Crystal & Symmetry & System & Theory & Remark & Result & experimental value \\
\hline
Mg3STe2 & P3m1, #156 & substitutional Cl on the Te site (site 1 of 2), 1 in every 8 substituted & r²SCAN & - & theoretical largest energy gap near the Fermi level 2.004 eV; theoretical ε(lowest unoccupied) − ε(highest occupied) 0.000 eV & - \\
NaAsF6 & Fm-3m, #225 & - & GGA-PBEsol & - & length of lattice vector a 8.109 angstrom; D_calc 2.640 g cm⁻³; average distance from each atom to its closest neighbor 1.827 angstrom; minimum atomic pair distance r_min 1.760 angstrom & - \\
Zn3Mg2SeTe4 & Cm, #8 & neutral Te vacancy (site 4 of 4), 30-site supercell, all Δμ = 0 relative to the elemental phases & PET-OMat-S (machine-learned potential) & - & defect formation energy 3.06 eV & - \\
ZnGaInO4 & R3m, #160 & substitutional Hg on the Ga site, 1 in every 4 substituted & RPBE & doubtful: it includes the strain energy of another functional's geometry & substitution energy E_sub 4.89 eV & - \\
AlScBi2O6 & R3, #146 & - & r²SCAN & - & theoretical bandgap energy 3.38 eV & - \\
BaTeO4 & I41/a, #88 & - & GGA-PBE & doubtful & hole effective mass mh* harmonically averaged over directions 3.241 m_e & - \\
ZrO2 & P42/nmc & (100) surface, 7.2 Å film & r²SCAN & - & ionisation energy 6.15 eV & - \\
Zr2La2O7 & Fd-3m, #227 & substitutional Cl on the O site (next to 4 La), 1 in every 28 substituted & revPBE & - & total spin magnetic moment of the cell 1 Bohr magnetons; maximum local spin moment 0.198 Bohr magnetons & - \\
KH2OCl3 & Pc, #7 & - & GGA-PBEsol & doubtful & conduction-band effective mass 2.30 m_e & - \\
alpha-GaN & - & (0001) biaxial strain, ε∥ = +0.75% & GGA-PBE & - & length of lattice vector a 3.243 angstrom; unit-cell edge length c 5.226 angstrom & GaN (wurtzite, P63mc): a = 3.189, c = 5.186 Å (single crystal, 5e+19 carriers per cm³, 298 K, platelets grown at high pressure, high free-electron concentration, X-ray diffraction) \\
VTa & Cmmm, #65 & - & MACE-MPA-0 (machine-learned potential) & - & formation energy from the elements 0.07 eV/atom & - \\
HfSe2 & P-3m1, #164 & substitutional P on the Se site, 12.5% P doping, -1% biaxial strain in the (0001) plane & PBE+D3(BJ) & - & length of lattice vector a 3.678 angstrom; unit-cell edge length c 5.945 angstrom; doped-site bond distance d_avg, averaged over the 3 nearest neighbours 2.553 angstrom; volume change per atom -2.368 % & - \\